Calculated properties

compound	system	method	remark	result
4H-SiC (P63mc) with S on 2.78% of the Si sites (1.3×10²¹ cm⁻³)	periodic array of neutral dopants, site beside 4 C (hexagonal), at the undoped r2SCAN lattice, site symmetry m, no spin-orbit coupling	r2SCAN	not checked against measurements; another form is close in energy, and other methods may prefer it	energy shift of the top of the valence band on doping, with the cores of the host atoms lined up 0.042 eV; unfolded spectral weight of the valence band maximum 82 %; proportion of the VBM wavefunction residing on S 5.3 %
rutile GeO2 (P42/mnm) with Sn on 4.17% of the Ge sites (1.5×10²¹ cm⁻³)	periodic array of neutral dopants, at the undoped r2SCAN lattice, no spin-orbit coupling	HSE06 on r2SCAN geometries	not checked against measurements	energy shift of the top of the valence band on doping, with the cores of the host atoms lined up -0.016 eV; unfolded spectral weight of the valence band maximum 99 %; proportion of the VBM wavefunction residing on Sn 0.0 %; host-core-aligned shift of the conduction band minimum (CBM) with doping 0.081 eV; Bloch spectral weight of the CB edge 99 %; Sn-projected weight of the conduction-band edge 2.2 %
AlN (P63mc) with S on 2.78% of the N sites (1.3×10²¹ cm⁻³)	periodic array of neutral dopants, at the undoped r2SCAN lattice, site symmetry m, no spin-orbit coupling	r2SCAN	not checked against measurements	energy shift of the top of the valence band on doping, with the cores of the host atoms lined up -0.035 eV; unfolded spectral weight of the valence band maximum 97 %; proportion of the VBM wavefunction residing on S 2.9 %; energy of the minority-spin valence band edge relative to the majority-spin edge 0.014 eV
Sb-site-doped InSb (F-43m) with 2.3×10²⁰ Se atoms per cm³ (1.56% of that sublattice)	periodic array of neutral dopants, at the undoped r2SCAN+rVV10 lattice, no spin-orbit coupling	TASK on r2SCAN geometries	not checked against measurements	energy shift of the top of the valence band on doping, with the cores of the host atoms lined up -0.034 eV; unfolded spectral weight of the valence band maximum 98 %; proportion of the VBM wavefunction residing on Se 0.4 %; host-core-aligned shift of the conduction band minimum (CBM) with doping -0.100 eV; Bloch spectral weight of the CB edge 94 %; Se-projected weight of the conduction-band edge 1.2 %
Cl-doped 2H-WSe2 (P63/mmc) with 1.56% of Se sites substituted (5.0×10²⁰ cm⁻³)	bulk layered crystal, periodic array of neutral dopants, at the undoped r2SCAN+rVV10 lattice, no spin-orbit coupling	TASK on r2SCAN+rVV10 geometries	not checked against measurements; its carriers are neither clearly free nor bound	energy shift of the top of the valence band on doping, with the cores of the host atoms lined up -0.023 eV; unfolded spectral weight of the valence band maximum 99 %; proportion of the VBM wavefunction residing on Cl 0.2 %; energy of the minority-spin valence band edge relative to the majority-spin edge 0.021 eV; host-core-aligned shift of the conduction band minimum (CBM) with doping -0.054 eV; Bloch spectral weight of the CB edge 86 %
Pb-doped Si3Ge (P-4m2, 1.5×10²¹ cm⁻³, 12.5% of Ge sites substituted)	ordered alloy, periodic array of neutral dopants, at the undoped r2SCAN lattice, no spin-orbit coupling	r2SCAN	not checked against measurements	energy shift of the top of the valence band on doping, with the cores of the host atoms lined up 0.103 eV; unfolded spectral weight of the valence band maximum 94 %; proportion of the VBM wavefunction residing on Pb 7.8 %; host-core-aligned shift of the conduction band minimum (CBM) with doping -0.103 eV; Bloch spectral weight of the CB edge 92 %; Pb-projected weight of the conduction-band edge 9.2 %
P-4m2 phase of Si3Ge with antimony substituted for 0.521% of its silicon atoms (1.9×10²⁰ dopants per cm³)	ordered alloy, periodic array of neutral dopants, site beside 2 Si and 2 Ge, at the undoped r2SCAN lattice, site symmetry mm2, no spin-orbit coupling	LAK on r2SCAN geometries	not checked against measurements; another form is close in energy, and other methods may prefer it	energy shift of the top of the valence band on doping, with the cores of the host atoms lined up -0.009 eV; unfolded spectral weight of the valence band maximum 99 %; proportion of the VBM wavefunction residing on Sb 0.5 %; host-core-aligned shift of the conduction band minimum (CBM) with doping -0.023 eV; Bloch spectral weight of the CB edge 100 %; Sb-projected weight of the conduction-band edge 1.2 %
α-Ga2O3 (R-3c) with F on 1.04% of the O sites (6.5×10²⁰ cm⁻³)	periodic array of neutral dopants, at the undoped r2SCAN lattice, no spin-orbit coupling	TASK on r2SCAN geometries	not checked against measurements	energy shift of the top of the valence band on doping, with the cores of the host atoms lined up -0.019 eV; unfolded spectral weight of the valence band maximum 97 %; proportion of the VBM wavefunction residing on F 0.0 %; host-core-aligned shift of the conduction band minimum (CBM) with doping -0.063 eV; Bloch spectral weight of the CB edge 99 %; F-projected weight of the conduction-band edge 0.3 %
crystalline BP (F-43m) containing 6.25 Be_B impurities per hundred B sites (2.7×10²¹ cm⁻³)	periodic array of neutral dopants, at the undoped r2SCAN lattice, no spin-orbit coupling	LAK on r2SCAN geometries	not checked against measurements	energy shift of the top of the valence band on doping, with the cores of the host atoms lined up 0.282 eV; unfolded spectral weight of the valence band maximum 92 %; proportion of the VBM wavefunction residing on Be 4.8 %; host-core-aligned shift of the conduction band minimum (CBM) with doping 0.180 eV; Bloch spectral weight of the CB edge 97 %; Be-projected weight of the conduction-band edge 1.7 %
SnO2 (P42/mnm) with I on 1.04% of the O sites (5.7×10²⁰ cm⁻³)	periodic array of neutral dopants, at the undoped r2SCAN lattice, site symmetry m, no spin-orbit coupling	TASK on r2SCAN geometries	not checked against measurements; another form is close in energy, and other methods may prefer it	energy shift of the top of the valence band on doping, with the cores of the host atoms lined up -0.065 eV; unfolded spectral weight of the valence band maximum 67 %; proportion of the VBM wavefunction residing on I 6.4 %; host-core-aligned shift of the conduction band minimum (CBM) with doping -0.016 eV; Bloch spectral weight of the CB edge 98 %; I-projected weight of the conduction-band edge 1.1 %
Al-site-doped AlAs (F-43m) with 6.8×10²⁰ C atoms per cm³ (3.12% of that sublattice)	periodic array of neutral dopants, at the undoped r2SCAN lattice, no spin-orbit coupling	r2SCAN	not checked against measurements	energy shift of the top of the valence band on doping, with the cores of the host atoms lined up 0.021 eV; unfolded spectral weight of the valence band maximum 98 %; proportion of the VBM wavefunction residing on C 0.5 %; energy of the minority-spin valence band edge relative to the majority-spin edge 0.010 eV; host-core-aligned shift of the conduction band minimum (CBM) with doping -0.015 eV; Bloch spectral weight of the CB edge 93 %
anatase TiO2 (I41/amd) with Cl on 1.56% of the O sites (9.1×10²⁰ cm⁻³)	periodic array of neutral dopants, at the undoped r2SCAN lattice, site symmetry m, no spin-orbit coupling	LAK on r2SCAN geometries	not checked against measurements; another form is close in energy, and other methods may prefer it	energy shift of the top of the valence band on doping, with the cores of the host atoms lined up -0.054 eV; unfolded spectral weight of the valence band maximum 91 %; proportion of the VBM wavefunction residing on Cl 0.7 %; host-core-aligned shift of the conduction band minimum (CBM) with doping 0.048 eV; Bloch spectral weight of the CB edge 94 %; Cl-projected weight of the conduction-band edge 0.1 %
cubic BN (F-43m) with C at 3.12% of the N positions and a dopant density of 2.7 × 10²¹ /cm³	periodic array of neutral dopants, at the undoped r2SCAN lattice, site symmetry -43m, no spin-orbit coupling	TASK on r2SCAN geometries	not checked against measurements; another form is close in energy, and other methods may prefer it	energy shift of the top of the valence band on doping, with the cores of the host atoms lined up 0.380 eV; unfolded spectral weight of the valence band maximum 84 %; proportion of the VBM wavefunction residing on C 11 %; host-core-aligned shift of the conduction band minimum (CBM) with doping 0.117 eV; Bloch spectral weight of the CB edge 99 %; C-projected weight of the conduction-band edge 0.9 %
3C-SiC (F-43m) with S on 3.12% of the C sites (1.5×10²¹ cm⁻³)	periodic array of neutral dopants, at the undoped r2SCAN lattice, no spin-orbit coupling	TASK on r2SCAN geometries	not checked against measurements	energy shift of the top of the valence band on doping, with the cores of the host atoms lined up -0.117 eV; unfolded spectral weight of the valence band maximum 99 %; proportion of the VBM wavefunction residing on S 1.7 %; host-core-aligned shift of the conduction band minimum (CBM) with doping -0.242 eV; Bloch spectral weight of the CB edge 99 %; S-projected weight of the conduction-band edge 3.2 %
crystalline AlSb (F-43m) containing 6.25 Te_Sb impurities per hundred Sb sites (1.1×10²¹ cm⁻³)	periodic array of neutral dopants, at the undoped r2SCAN+rVV10 lattice, no spin-orbit coupling	r2SCAN	not checked against measurements	energy shift of the top of the valence band on doping, with the cores of the host atoms lined up -0.106 eV; unfolded spectral weight of the valence band maximum 97 %; proportion of the VBM wavefunction residing on Te 2.7 %; host-core-aligned shift of the conduction band minimum (CBM) with doping -0.088 eV; Bloch spectral weight of the CB edge 91 %; Te-projected weight of the conduction-band edge 6.4 %
3C-SiC crystal (F-43m) with 1.5×10²¹ selenium atoms per cubic centimeter incorporated on 3.12% of its silicon sites	periodic array of neutral dopants, at the undoped r2SCAN lattice, site symmetry -43m, no spin-orbit coupling	r2SCAN	not checked against measurements; another form is close in energy, and other methods may prefer it	energy shift of the top of the valence band on doping, with the cores of the host atoms lined up -0.097 eV; unfolded spectral weight of the valence band maximum 99 %; proportion of the VBM wavefunction residing on Se 0.5 %; host-core-aligned shift of the conduction band minimum (CBM) with doping -0.168 eV; Bloch spectral weight of the CB edge 97 %; Se-projected weight of the conduction-band edge 8.3 %